[LDA] Ga4In4SeTe7 [Pm, No. 6], neutral vacant Ga site (site 1 of 4), 32-site supercell, all Δμ = 0 relative to the elemental phases (remark: doubtful: it includes the strain energy of another functional's geometry): defect formation energy = 1.6 eV
[GGA-PBEsol] η-Sn4Au [Ccce, No. 68], (010) slab, 11.8 Å thick layer (remark: doubtful): density of states within about 0.2 eV of the Fermi level = 0.516 states/eV per atom
[HSE] NbS [P3m1, No. 156], substitutional Cd on the Nb site, 1-in-18 replacement: density of states within about 0.4 eV of the Fermi level = 0.488 states/eV per atom
[HSEsol] Pt2ScY [Fm-3m, No. 225], (110) slab, 4.8 Å thick layer (remark: doubtful): density of states within about 0.2 eV of the Fermi level = 0.565 states/eV per atom